(100) Sc4SiTe3 surface [I4/mmm], 5.7 Å thick film by HSE06 → density of states within about 0.2 eV of the Fermi energy 0.431 states/eV per atom